clean (100) surface of TiN, surface Ti atom (bonded to 5 N, and to C of the adsorbate; 0.1 Å below the adsorbate-free surface's top heavy atom) beside intact adsorbed AlMe2Cl, adsorbed at an areal density of 0.86/nm² by PBEsol ΔSCF on r2SCAN+rVV10 geometries (remark: its lab check passed, but had no case like this; its calibration, in a metal, may not carry over) => Ti 2p3/2 BE (vs. EF, one-point calibration to experiment) 454.80 eV
clean (001) face of TiSi2 in the C54 structure, surface Ti atom (bonded to 2 H and 8 Si, and to B of the adsorbate; 0.1 Å above the adsorbate-free surface's top heavy atom) beside reacted B2H6 (rearranged), adsorbed at an areal density of 0.64/nm² by PBEsol ΔSCF on r2SCAN+rVV10 geometries (remark: its lab check passed, but had no case like this; the thin slab distorts; the surface is metastable, as it has a lower form; its calibration, in a metal, may not carry over; other products may be lower) => Ti 2p3/2 BE (vs. EF, one-point calibration to experiment) 454.08 eV